First-principles data

At the HSE06 level, a Hg-on-Al substitution (Hg_Al) in corundum (Al2O3) (charge +2, spin 1/2, about C1 symmetry, nucleus: O with 3 Al at 1.92 to 2.10 Å and 1 Hg at 2.05 Å, 2.69 Å from the atom with the most spin) shows an isotropic part of the ¹⁷O hyperfine tensor of -7.67 MHz, a ¹⁷O dipolar hyperfine coupling T (A∥ = a_iso + 2T) of -8.83 MHz, a ¹⁷O quadrupolar coupling constant CQ of -9.30 MHz, an asymmetry parameter η of 0.35, an integrated spin magnetization in the atom's Voronoi volume of 0.045 electrons and a PAW-sphere s spin population of the atom of 0.001 electrons.
According to HSE06, C on Si's site next to interstitial F in 4H-SiC in P63mc (on the hexagonal site of Si, net spin 1 μB at charge 0 and 0 μB at charge -1, in a metastable form at charge -1) (remark: one charge is never the lowest (negative U); the pair isn't bound at some charges; such barriers missed their lab check, and real ones can be far lower) has a classical activation energy for electron capture at charge 0, from the CC diagram of 0.04 eV, a ΔEb for e⁻ capture (Marcus), initial charge state 0 of 0.06 eV and a Marcus hole-capture barrier, q = -1 of 1.59 eV.
According to r2SCAN molecular dynamics, the recoil ejection of O from the surface of O/Ge(100) at a coverage of 3.1 nm⁻² (substrate initially bare with p(2×2) buckled dimers) (kick along the outward normal to the O atom, which has 2 O-Ge bonds to the surface and lies 0.13 Å below the highest atom, 1.28 nm² cell at 0 K, one trajectory after a recoil of 7.963 eV) has an outward z-displacement of O at time 66.34 fs of 3.54 angstrom and an outward z-displacement of O at time 86.48 fs of 4.06 angstrom.
According to PBEsol on HSE06 geometries, a N–In defect pair (N_O–In_Hf) in monoclinic HfO2 in P21/c (charge -1, spin 1/2, on the O site with 3 Hf at a mean 2.08 Å, about C1 symmetry, nucleus: N with 2 Hf at 2.10 to 2.16 Å and 1 In at 2.11 Å, part of the defect and with the most spin) (remark: this charge is never the stable one) has an a_iso(¹⁴N) of 16.5 MHz, a ¹⁴N dipolar HFCC A_dip (A∥ = A_iso + 2A_dip) of 34.6 MHz, a ¹⁴N quadrupole coupling constant e²qQ/h of 5.70 MHz and an integrated spin magnetization in the atom's Voronoi volume of 0.809 electrons.
According to r2SCAN molecular dynamics, one impact of a neutral 50 eV Ar atom on bare α-quartz SiO2(0001), siloxane-reconstructed (incident along the normal, aimed at a point 0.1 Å from the highest Si atom, on a line that passes 1.57 Å from O at the top and 1.51 Å from O 0.1 Å below the top, slab at 0 K, depths below the host's highest atom, negative above it) (remark: one trajectory, not a mean) has a distance from the impinging particle to its closest neighbor after 44.2 fs of simulation time of 2.91 angstrom, a distance from the impinging particle to its closest neighbor after 63.8 fs of simulation time of 3.40 angstrom and a distance from the impinging particle to its closest neighbor after 81.6 fs of simulation time of 3.71 angstrom.
According to r2SCAN on r2SCAN+rVV10 geometries, an O atom (in a molecule with no bond to the surface; bonded to H and C; donating an H bond to N) of intact adsorbed iPrOH on non-crystalline Si3N4 functionalized with NH2 at 4.3 groups/nm² and NH at 4.3 groups/nm² (coverage 0.86 per nm²) (remark: one small patch, and a learned potential made the glass; the surface is metastable, as it has a lower form) has an initial-state Bader charge of O (no core hole) of -1.23 e, a Bader charge on core-ionised O, counting the hole's positive charge of -0.77 e and a number of electrons gained by the adsorbate on core-hole formation from Bader analysis, which overestimates the charge transfer of 0.13.
According to G0W0@ωB97X-D3(BJ)//ωB97X-D3(BJ), gaseous NiCl2(tmeda) (name: dichloro(tetramethylethylenediamine)nickel) (remark: not checked against measurements) has an IE of occupied level 31, numbered from the top with degenerate levels merged of 15.2 eV, an IE of occupied level 32, numbered from the top with degenerate levels merged of 16.0 eV, an IE of occupied level 33, numbered from the top with degenerate levels merged of 16.4 eV, an IE of occupied level 34, numbered from the top with degenerate levels merged of 16.6 eV, an IE of occupied level 35, numbered from the top with degenerate levels merged of 16.7 eV and an IE of occupied level 36, numbered from the top with degenerate levels merged of 17.1 eV.
At the harmonic transition-state theory on rev-vdW-DF2 level, the bond-breaking step IrH(PF3)4* → Ir(PF3)4* + H* on nitrogen-precovered iridium (111), 3.7 N nm⁻² (1.61 nm² cell) (remark: this method missed its lab check on clean surfaces' barriers; the barrier may be too low, as DFT didn't follow the whole path; any barrier to entering the layer is left out) shows a log10 of the unblocked reaction probability per gas-surface encounter at 300 °C (no blocking by the layer) of -4.4.
At the HISS level, a S–N defect pair (S_Si–N_Si) in Si (net spin 0 μB at charge +1 and 1 μB at charge 0) (remark: depends on the cell's size; such values missed their lab check) shows an emission FWHM at 0 K for hole capture in charge state 0 of 0.06 eV.
At the ωB97X-D3(BJ) level, the transition state of the gas-phase ligand exchange Ir(acac)(CO)2 + AlH(CH3)2 → IrH(CO)2 + Al(acac)(CH3)2 (singlet path, step 2 of 2; acac: acetylacetonate) shows a r(Al–O) for the bond made in the reaction of 1.87 angstrom and a Mayer bond order of the Al–O bond formed in the reaction of 0.83.
At the harmonic transition-state theory on rev-vdW-DF2 level, the dissociation of Ta(CH3O)4(NH3)* into Ta(CH3O)4(NH2)* and H* on N-terminated ε-TaN(10-11) (remark: this method missed its lab check on barriers) shows a log10 of the rate constant of the forward reaction in s⁻¹ at 200 °C of 4.2, a log10 of the rate constant of the forward reaction in s⁻¹ at 300 °C of 5.8 and a log10 of the rate constant of the forward reaction in s⁻¹ at 400 °C of 6.9.
According to r2SCAN with half a core hole, an O atom (neighbours Ga at 1.90 Å (which has 4 O), Ga at 2.02 Å (5 O), Zn at 2.06 Å (4 O), Zn at 2.12 Å (4 O); 3.36 Å from the defect) at an O vacancy (charge +2; the missing O was bonded to 1 Ga and 2 Zn; nearest metals Zn at 1.8 Å, Zn at 1.8 Å, Ga at 2.9 Å, Zn at 3.1 Å and Zn at 3.5 Å) in non-crystalline Ga-Zn oxide of metal composition Ga:Zn = 1:5 (1 eV broadening, energy scale calibrated to ZnO's measured peak) (remark: such values missed their lab check; a learned potential made the glass) has an O K-edge XANES onset energy at σ = 0.25 Mb of 532.13 eV, an intensity-weighted mean energy of the O K-edge absorption (528–548 eV) of 538.91 eV, a location of the 1st of 3 maxima in the O K-edge absorption cross-section of 534.2 eV, an energy of the 2nd of 3 maxima in the oxygen K-edge X-ray absorption spectrum of 537.1 eV and a position of the 3rd of 3 oxygen K-edge X-ray absorption peaks of 539.2 eV.
At the r2SCAN level, polar orthorhombic (Pca21) Hf0.5Zr0.5O2 with Sc on 3.12% of the cation sites and P on 3.12% of the cation sites (stress-free, one quasi-random Hf15Zr15ScPO64 cell, uniform polarization reversal with the polar and spacer layers swapping roles) (remark: not checked against measurements) shows an E_reversed − E_initial (dopants fixed in place) of -5.1 meV per formula unit and a Ps = ΔP/2 along the c axis of 45.7 μC/cm2.
At the r2SCAN level, an In atom (with a share of the trapped electrons; neighbours O at 2.11, 2.19 and 2.24 Å; nearest metal Ga at 2.62 Å; 1.77 Å from the defect) at an O vacancy holding one H (charge -1; as H on metal; the missing O was bonded to 2 In and 1 Ga; nearest metals Ga at 1.5 Å, In at 1.8 Å, In at 2.3 Å, Ga at 3.0 Å and Ga at 3.3 Å) in amorphous In-Ga oxide (In:Ga = 1:1) (remark: a learned potential made the glass; it may ionize in a larger cell; metals trap two of the electrons, and in HSE06 such forms are almost never as stable as charge +1) shows a change in atomic-sphere s occupancy Δns (same atom, with the defect minus without) of 0.18.
According to r2SCAN ΔSCF on r2SCAN+rVV10 geometries, a C atom (in C5H2F5O2; bonded to H and 2 C, and to N of the surface) of reacted hexafluoroacetylacetone (enol) (split into C5H2F5O2 (on Al and N) and F (on Al)) on bare AlN(10-10) surface (coverage 1.08 per nm²) (remark: its lab check passed, but had no case like this; other products may be lower) has an EB(C 1s) (adsorbate-free surface E_vac = 0, calibrated to one experimental line) of 291.62 eV.
According to r2SCAN+rVV10, a zero-bias MIM junction of FE ZrO2(001) (Pca2_1) with W(110) on both sides (8 cation planes thick, bcc W strained to fit the film, abrupt single-domain model, polarization counted from cubic fluorite, with 1/2 F added for each outermost cation at its top interface, polarized toward the top interface, at the interface that the polarization points toward) (remark: not checked against measurements) has a z(outermost O) − z(outermost cations) in the film (z pointing outward) of 1.33 angstrom.
According to a collision-limit estimate on PBE0-D3(BJ), the gas-phase reaction La(Me-amd)3 → La(Me-amd)2 + Me-amd (Me-amd: N,N'-dimethylacetamidinato) (remark: not checked against measurements) has a log10 of an upper bound on the high-pressure rate constant in s⁻¹ at 200 °C of -27.9, a log10 of an upper bound on the high-pressure rate constant in s⁻¹ at 300 °C of -19.5 and a log10 of an upper bound on the high-pressure rate constant in s⁻¹ at 400 °C of -13.7.
According to r2SCAN, Ga diffusion by exchange with a vacancy in CHf in Fm-3m (on C's site, paired with a vacancy of C) (remark: this method missed its lab check) has an activation energy of diffusion at a fixed vacancy concentration of 3.27 eV.
According to rev-vdW-DF2, the band of the Mo-C stretch of C bonded to three Mo, O and W (mixed with the skeletal bend at C bonded to O and W; skeletal bend at W bonded to five C and four Mo; the higher in wavenumber of 2 such; one mode per cell) at the reacting site after the step W(CO)6 → W(CO)5* + CO* on adsorbate-free Mo(110) (1.1 nm² cell) (remark: the product may have lower forms) has a bond length averaged over the stretching bonds of 2.199 angstrom.
According to DD-PBE0 on HSE06 geometries, a vacancy–Ca defect pair (V_O–Ca_Zr) in m-O2Zr (charge +1, spin 1/2, on the O site with 3 Zr at a mean 2.09 Å, about C1 symmetry, nucleus: Ca with 6 O at 2.21 to 2.33 Å, part of the defect, 2.27 Å from the atom with the most spin) (remark: this charge is never the stable one; the isotropic part lacks core polarization) has an a_iso for calcium-43 of 2.04 MHz and an anisotropic ⁴³Ca hyperfine constant b (A∥ = a + 2b) of -0.66 MHz.
At the rev-vdW-DF2 level, the reaction CH3OH* → CH3O* + H* on Ru(0001) precovered with 0.6 cymene per nm² (1.59 nm² cell, cymene: p-cymene) (remark: this method missed its lab check on clean surfaces' barriers; the clean surface's cell may differ in width) shows a transition-state energy relative to that on the clean surface, both referenced to the gas phase of 0.01 eV.
At the r2SCAN+rVV10//rev-vdW-DF2 level, Zr(N(CH3)2)2Cp adsorbed on Al-terminated D023-ZrAl3(110) (remark: the same calculation in rev-vdW-DF2 missed its lab check) shows an E_f (vs. Zr(s), CH4(g), NH3(g), H2(g)) of 5.97 eV.
At the optB88-vdW on rev-vdW-DF2 geometries level, an ordered monolayer of the carboxylic acid C8H8O2 (R-COOH → RCOO* + ½ H2, R = benzyl) on bare Cu(100) (5.26 molecules per nm², 2 per cell) (remark: this kind of calculation missed its lab check; such changes were mostly too negative; noisy by about 0.05 eV) shows a work function shift relative to the uncoated surface of -0.58 eV.
At the HSE06 ΔSCF level, a Hf atom (bonded to 6 O at 2.04 to 2.17 Å; 2.1 Å from the defect's centre; 1.6 Å into the monoclinic HfO2 from the interface) at an O vacancy (charge +2; 3.4 Å into the monoclinic HfO2 from the interface) in a stack of monoclinic HfO2(001) on amorphous SiO2 (remark: atoms' shifts narrowly missed their lab check; one small model of the interface; atoms move off their sites; the defect has rebonded away from its first site; the frozen core made Hf's shifts 21% too large in test molecules) shows a shift in the hafnium 4f binding energy from its average in the interior of the monoclinic HfO2 in the structure without the defect of 1.06 eV.
At the r2SCAN level, substitutional Si on the Mo sublattice at the (211) twin boundary in C11b MoSi2 (substituting on the most compressed Mo site, one antisite atom per 0.85 nm²) (remark: not checked against measurements) shows a segregation energy from substitutional solution in the MoSi2 bulk (negative when the solute is bound) of -0.82 eV.
According to PBEsol on r2SCAN geometries, diffusion of interstitial Cd in N3Nb4 in I4/mmm (remark: not checked against measurements) has a migration energy in the (001) plane of 3.32 eV, an upper bound on the barrier to 3D long-range migration, Em of 4.39 eV and a highest saddle-point energy along the Cd diffusion path relative to bulk Cd of 10.08 eV.
According to HSE06 on r2SCAN geometries, a Zn atom (neighbours O at 1.92, 1.99, 2.06 and 2.27 Å; nearest metal Ga at 2.84 Å; 2.79 Å from the defect) at interstitial H (charge +1; as a hydroxyl; nearest metals Zn at 2.3 Å, Zn at 2.5 Å, Ga at 2.6 Å, Zn at 2.8 Å and Ga at 2.9 Å) in non-crystalline Ga-Zn oxide of metal composition Ga:Zn = 1:2 (remark: such values missed their lab check; a learned potential made the glass; includes a lasting rearrangement of the glass) has a ⁶⁷Zn quadrupolar coupling constant C_Q of 32.9 MHz and an electric field gradient asymmetry parameter of 0.84.
At the r2SCAN level, cubic SrTiO3 (Pm-3m) doped with Ta on 6.25% of the Ti sites (1.0×10²¹ cm⁻³) (periodic array of neutral dopants, at the undoped r2SCAN lattice, no spin-orbit coupling) (remark: not checked against measurements; forms that distort the whole host were lower) shows a dopant scattering strength for electrons 0.09 eV from the band edge at scattering vector 0.80 Å⁻¹, as rms matrix element times cell volume of 4 eV Å³.
According to r2SCAN+rVV10, a top Sc atom (originally bonded to 5 O) carrying 2 Me2amd (the surface has 2 H on its O atoms; Me2amd = N,N'-dimethylacetamidinate) on adsorbate-free Sc2O3(111) (bixbyite) (1.67 nm² cell) (remark: a state may be metastable) has a Bader charge of the Sc atom of 2.10 e, a sum of the Bader charges of the ligands of -1.47 e, an outward atomic displacement of Sc of 0.53 angstrom, a shortest Sc–surface bond length of 1.98 angstrom and a remaining surface coordination of the Sc atom, ligands excluded of 4.
At the r2SCAN+rVV10 level, a free-standing (110) film of 8 cation layers cut from monoclinic (P21/c) Hf0.5Zr0.5O2 (Hf and Zr in alternate planes, with 1 NH3 taken up on each face per 38 Å² cell) (remark: not checked against measurements; sensitive to the arrangement of H) shows a vacuum-level difference ΔE_vac between the two sides (absolute value) of 0.17 eV and a ΔIP vs. bare film (bulk VBM reference, mean of both surfaces) of -1.27 eV.
According to r2SCAN, a Sc-on-Ir substitution (Sc_Ir) in IrO2 in P42/mnm (remark: not checked against measurements) has a defect formation energy of dissolved Sc, chemical potentials fixed by bulk Sc and bulk Ir of -6.73 eV.
At the RPBE on r2SCAN geometries level, Sc migration by the vacancy mechanism in NbB2 in P6/mmm (on Nb's site, paired with a vacancy of Nb) (remark: not checked against measurements) shows a vacancy–solute binding energy, positive for attraction of 0.02 eV.